monoclinic AgGaSTe in Cc was studied in BLYP, where its formation enthalpy equals -0.42 eV/atom.

Within DFT-PBEsol, orthorhombic HgPb3S2Se2 in Pmm2 is found to have a formation enthalpy of -0.38 eV/atom.

Within DFT-PBEsol, monoclinic AgAuF4Na2 in Pm is found to have a formation enthalpy of -1.64 eV/atom.

Cu2In2S3O in Cm was studied in DFT-PBEsol, where its formation enthalpy equals -0.50 eV/atom.